Computed values

Formula & Theory & Result \\
\hline
cubic HfPdSn(100) on a rhombohedral Ca2AsI(10-14) substrate & r²SCAN+rVV10 & interfacial work of separation 1.65 J m-2; minimum atom–atom distance between film and substrate 2.70 Å; interface dipole potential 1.49 eV \\
tetragonal Zn3P2(101) on an orthorhombic AlGaN2(010) [wurtzite (10-10)] substrate & r²SCAN+rVV10 & interfacial work of separation 1.31 J m-2; minimum atom–atom distance between film and substrate 2.01 Å; interface dipole potential 0.08 eV \\
cubic CdTe(100) on a cubic AgI(100) substrate, fit 2 & r²SCAN+rVV10 & interfacial work of separation 0.99 J m-2; d_min across the interface 2.72 Å; interface dipole energy -0.37 eV \\
tetragonal Sr2Nb5O9(001) on an orthorhombic TiGe2(111) substrate & r²SCAN+rVV10 & interfacial work of separation 1.22 J m-2; minimum atom–atom distance between film and substrate 2.74 Å; interfacial contact potential -2.37 eV \\